Calculated properties

At the SevenNet-l3i5 (machine-learned potential) level, Ir5Fe4V4 (I4/m, no. 87) shows an energy of formation of -0.33 eV/atom.
At the hybrid DFT (HSE06) level, the (010) CuAl surface (P2_1/m, no. 11) (d_slab = 11.9 Å) shows a calculated band gap of 0.00 eV. In experiments on bulk CuAl (body-centered orthorhombic), the band gap is 0 eV (metallic, no gap).
According to DFT (r2SCAN), Sr2ScBiO6 (P21/c) has an energy of formation of -2.68 eV/atom.
At the DFT-PBEsol level, Rb2MgCl2Br2 (I4/mmm) shows a static permittivity of 6.9.
At the r²SCAN+D3(BJ)-ATM level, the (11-20) NbTiCAs surface (P-3m1, no. 164) (d_slab = 6.5 Å) shows a density of states within about 0.2 eV of the Fermi level of 0.409 states/eV per atom.
At the DFT-PBEsol level, a neutral Ru-on-Y antisite (12-fold site) in Y6RuGa2 (P31m) (27-atom cell) (remark: doubtful: the average over energy may be far from the value at the Fermi level itself, and can even change the other way) shows a density of states within about 0.4 eV of the Fermi level of 0.991 states/eV per atom.
At the hybrid DFT (HSE06) level, ScGdO3 (P2_1/m, no. 11) shows a calculated band gap of 5.32 eV.
At the r²SCAN+SOC level, the (111) SnRa2 surface (Fm-3m, no. 225) (d_slab = 9.8 Å) shows an ionization energy of 2.12 eV.
According to optB86b-vdW, the (11-20) surface of Ag6InAl (R-3) (11.5 Å film) (remark: doubtful: it includes the strain energy of another functional's geometry) has a surface energy of 0.99 J/m2.
According to HSE06+D3(BJ), Pb substituting for Bi (site 2 of 2) in Ag2Bi2O2SSe (P4mm) (1 in 8) has a calculated widest gap near the Fermi level of 1.192 eV and a calculated gap between filled and empty levels of 0.000 eV.
According to rigid-ion Morse (force field), the (11-20) surface of Cu2FeAlO4 (P-3m1) (7.0 Å film) has a surface energy of 1.68 J/m2.
According to MS2, a neutral C vacancy defect (Vac_C) (next to 4 Si) in SnSi4C (Cm, no. 8) (36-atom cell, chemical potentials of the pure elements) (remark: doubtful: it includes the strain energy of another functional's geometry) has a defect formation energy of 0.71 eV.
At the HSEsol level, the (100) Ga2Ni2Ba surface (I4/mmm, no. 139) (d_slab = 4.2 Å) shows a work function of 2.56 eV.
At the DFT (r2SCAN) level, the (100) ordered GaAs0.5Sb0.5 surface (P2_1, no. 4) (d_slab = 7.6 Å) shows a surface energy of 0.26 J/m2.
According to DFT (r2SCAN), a neutral Sc vacancy defect (Vac_Sc) (next to 12 Ni and 4 Sc) in InNi8Sc3 (P3m1, no. 156) (36-atom cell, chemical potentials of the pure elements) has a defect formation energy of 2.60 eV.
At the DFT-PBEsol level, CrNi12Ge5 (C2/m, no. 12) (closely spaced impurity pair) shows a density of states within about 0.4 eV of the Fermi level of 0.730 states/eV per atom, a spin polarisation near the Fermi level of 20.45 %, a net spin moment of the cell of 5.814 μB, a largest spin moment on one atom of 2.232 μB and an interaction energy of the pair (negative for attraction) of -0.034 eV.